{"formula": "CuAu-I ordered InGaAs2", "sg": "P-4m2", "case": "S on As's site next to a vacancy of Ga, an ordered alloy, in its lowest form at each charge", "xc": "HSE06", "remark": "it may have changed its form; not checked against measurements", "thermodynamic transition level ε(0/-1) relative to the valence band maximum under -2% biaxial strain in the (001) plane [eV]": 0.016}
{"formula": "monoclinic HfO2", "case": "(Sc_Hf–H_i) defect complex, ground-state structure at each charge state q", "xc": "HSE06", "remark": "the pair may not be bound; it may have changed its form; not checked against measurements", "thermodynamic transition level ε(0/-2) relative to the valence band maximum under -2% biaxial strain in the (001) plane [eV]": 4.448}
{"formula": "GaN", "case": "(Ge_Ga–N_i) defect complex, ground-state structure at each charge state q", "xc": "HSE06", "remark": "it may have changed its form; not checked against measurements", "thermodynamic transition level ε(+1/0) relative to the valence band maximum under -2% biaxial strain in the (001) plane [eV]": 1.737}
{"formula": "AlN", "case": "(Hf_Al–Hf_Al) defect complex, ground-state structure at each charge state q", "xc": "HSE06", "remark": "the spin is unsure; it may have changed its form; not checked against measurements", "thermodynamic transition level ε(0/-1) relative to the valence band maximum under -2% biaxial strain in the (001) plane [eV]": 5.238}